Calculated properties

formula  space group  system  method  remark  result
Ag1 K4 Li3 Se4  I4̄2m, tetragonal  -  PBEsol  -  mean electron mass 0.23 electron masses
Al1 Ba4  I4/m, tetragonal  -  HSE06  -  density of states within about 0.4 eV of the Fermi level 0.861 states/eV per atom
Cu1 In1 Sn1  -  slab model of the (101) surface, parent-cubic {111} orientation, thickness of about 11 Å, with replacement of the outermost indium by bismuth  r2SCAN  doubtful  density of states within about 0.2 eV of the Fermi level 0.416 states/eV per atom
C1 La6 Sb2(111)  Fm3̄m, cubic  5.8 Å slab  r2SCAN  -  work function 2.76 eV
Al8 La3 Sr1  P3m1, trigonal  aluminum-site gallium (site 1 of 4), 1 of 24 replaced  SCAN+rVV10  -  density of states within about 0.4 eV of the Fermi level 0.576 states/eV per atom
Bi3 Se4  R3̄m, rhombohedral  selenium-site iodine (6-fold site), 1 of 16 replaced  HSE06+D3(BJ)  -  density of states within about 0.4 eV of the Fermi level 0.346 states/eV per atom
Al2 In3 P5(010)  C2/m, monoclinic  7.5 Å slab  PBEsol  -  work function 4.81 eV
Au6 Ca2 Sb1  P3̄m1, trigonal  -  r2SCAN+rVV10  -  calculated band gap 0.00 eV